According to r2SCAN meta-GGA, Hf2W2NbN5 in Cm has a density of states within about 0.2 eV of the Fermi energy of 0.290 states/eV per atom.